DFT results

At the r2SCAN+D3(BJ) level, W2Sn2S5Te3 (space group P3m1) ((0001)-plane biaxial strain: +0.5%) shows a strain along the (0001) plane normal of -0.213 %.

According to PBE, scandium bismuth iron oxide (ScBi2FeO6) (space group R3) ((0001)-plane biaxial strain: +1%) has a strain along the (0001) plane normal of -0.576 %.

At the PBE level, Ga2AlN2P (space group P3m1) ((0001)-plane biaxial strain: -1.5%) shows a strain along the (0001) plane normal of 0.868 %.

At the PBEsol level, silver tantalum niobium oxide (Ag2TaNbO6) (space group R3) ((0001)-plane biaxial strain: -1%) shows a strain along the (0001) plane normal of 1.152 %.

According to PBE, ScInGaAlO6 (space group R3) (+3% biaxial strain in the (0001) plane) has a strain along the (0001) plane normal of -2.108 %.

According to PBE, lithium niobium bismuth oxide (Li2NbBiO6) (space group R3) ((0001)-plane biaxial strain: +2.4%) has a strain along the (0001) plane normal of -0.593 %.

According to PBE, ZrSn3S8 (space group R-3m) (+1.5% biaxial strain in the (0001) plane) has a strain along the (0001) plane normal of -0.685 %.

According to PBE, HfSiO4 (space group R-3m) ((0001)-plane biaxial strain: -1.5%) has a strain along the (0001) plane normal of 1.786 %.

At the rev-vdW-DF2 level, GeBiSbS4 (space group R3m) ((0001)-plane biaxial strain: +2%) shows a strain along the (0001) plane normal of -2.190 %.

At the rev-vdW-DF2 level, HfMoS2Te2 (space group P3m1) ((0001)-plane biaxial strain: +0.8%) shows a strain along the (0001) plane normal of -0.639 %.

According to PBE, yttrium niobium carbide (YNb3C3) (space group P-6m2) ((0001)-plane biaxial strain: +3%) has a strain along the (0001) plane normal of -4.883 %.

At the PBEsol level, strontium hafnium titanium oxide (Sr3HfTi2O9) (space group P-3m1) ((0001)-plane biaxial strain: +3%) shows a strain along the (0001) plane normal of -2.023 %.